DFT results

WO3 (P4/nmm) by PET-OMAD-S (machine-learned potential) -> C44 57.96 GPa, Poisson's ratio (Hill) 0.269, longitudinal sound speed in the polycrystalline material 6.567 km/s, transverse acoustic velocity vT in polycrystalline form 3.692 km/s, elastic Debye temperature θD 508.6 K [expt.: WO3 (phase not stated): Debye temperature 380 K (1 to 55 K, calorimetric, heat capacity)]
Hf4RhCu intermetallic (P4/mmm, #123) by PET-OMAD-S (machine-learned potential) -> C44 70.31 GPa, Poisson's ratio (Hill) 0.325, longitudinal sound speed in the polycrystalline material 3.820 km/s, transverse acoustic velocity vT in polycrystalline form 1.945 km/s, elastic Debye temperature θD 246.6 K
lanthanum nickel ruthenium germanide (LaNiRuGe2) (F222, #22) by SevenNet-0 (machine-learned potential) -> C44 31.70 GPa, Poisson's ratio (Hill) 0.366, longitudinal sound speed in the polycrystalline material 4.322 km/s, transverse acoustic velocity vT in polycrystalline form 1.988 km/s, elastic Debye temperature θD 252.2 K
rubidium barium rhodium fluoride (RbBaRhF6) (F-43m, #216) by PBEsol -> C44 16.77 GPa, Poisson's ratio (Hill) 0.300
magnesium mercury zinc sulfide (MgHg2ZnS4) (R3m, #160) by SevenNet-l3i5 (machine-learned potential) -> C44 14.50 GPa, Poisson's ratio (Hill) 0.357, longitudinal sound speed in the polycrystalline material 3.725 km/s, transverse acoustic velocity vT in polycrystalline form 1.756 km/s, elastic Debye temperature θD 203.2 K
V4In2CN (P-3m1) by MACE-MPA-0 (machine-learned potential) -> C44 45.25 GPa, Poisson's ratio (Hill) 0.303, longitudinal sound speed in the polycrystalline material 5.566 km/s, transverse acoustic velocity vT in polycrystalline form 2.957 km/s, elastic Debye temperature θD 415.8 K
barium strontium sulfide (Ba2SrS3) (P-3m1, #164) by PET-MAD-S 1.6 (machine-learned potential) -> C44 36.39 GPa, Poisson's ratio (Hill) 0.244, longitudinal sound speed in the polycrystalline material 4.615 km/s, transverse acoustic velocity vT in polycrystalline form 2.686 km/s, elastic Debye temperature θD 281.7 K
Ti2Ru3Ga intermetallic (P4/mmm, #123) by PET-OMat-S (machine-learned potential) -> C44 82.05 GPa, Poisson's ratio (Hill) 0.291, longitudinal sound speed in the polycrystalline material 6.056 km/s, transverse acoustic velocity vT in polycrystalline form 3.286 km/s, elastic Debye temperature θD 448.9 K
Fe2Co2Ni (I4mm) by EAM (force field) -> C44 102.2 GPa, Poisson's ratio (Hill) 0.349, longitudinal sound speed in the polycrystalline material 5.068 km/s, transverse acoustic velocity vT in polycrystalline form 2.443 km/s, elastic Debye temperature θD 364.5 K
Y3Cu2Au (P4/mmm) by PET-MAD-S 1.6 (machine-learned potential) -> C44 31.95 GPa, Poisson's ratio (Hill) 0.310, longitudinal sound speed in the polycrystalline material 3.933 km/s, transverse acoustic velocity vT in polycrystalline form 2.065 km/s, elastic Debye temperature θD 246.9 K
Ti2NbRh3 (P4/mmm) by PET-MAD-S 1.6 (machine-learned potential) -> C44 69.59 GPa, Poisson's ratio (Hill) 0.373, longitudinal sound speed in the polycrystalline material 5.131 km/s, transverse acoustic velocity vT in polycrystalline form 2.305 km/s, elastic Debye temperature θD 313.3 K
CaLa2Te3 (P-3m1) by PET-OMAD-S (machine-learned potential) -> C44 40.74 GPa, Poisson's ratio (Hill) 0.347, longitudinal sound speed in the polycrystalline material 3.409 km/s, transverse acoustic velocity vT in polycrystalline form 1.649 km/s, elastic Debye temperature θD 173.3 K
BaZnO2 (P3121) by MACE-MPA-0 (machine-learned potential) -> C44 35.77 GPa, Poisson's ratio (Hill) 0.325, longitudinal sound speed in the polycrystalline material 4.663 km/s, transverse acoustic velocity vT in polycrystalline form 2.376 km/s, elastic Debye temperature θD 304.4 K
Ru3Pt2Ni intermetallic (P3m1, #156) by SevenNet-l3i5 (machine-learned potential) -> C44 59.37 GPa, Poisson's ratio (Hill) 0.382, longitudinal sound speed in the polycrystalline material 4.955 km/s, transverse acoustic velocity vT in polycrystalline form 2.162 km/s, elastic Debye temperature θD 300.0 K